Simulation summary

Formula; Symmetry; Method; Result
K2MnRh2S6; #12; HSE; calculated least direct gap 1.64 eV
Cs4CaBr6; #167; r2SCAN+rVV10; calculated least direct gap 4.89 eV
MgCr2Te4; #227; HSE; "calculated least direct gap 1.32 eV; calculated band gap with spin-orbit coupling 0.32 eV"
LuTiO3Br; #12; HSE; "calculated least direct gap 4.17 eV; calculated band gap with spin-orbit coupling 4.08 eV"